Calculated properties

| Formula | Symmetry | System | Theory | Remark | Energy relative to the unstrained cell [meV/atom] |
|---|---|---|---|---|---|
| Pd2Au2In3Sn | No. 38 | +2.4% [001] uniaxial strain | LDA | doubtful | 2.066 |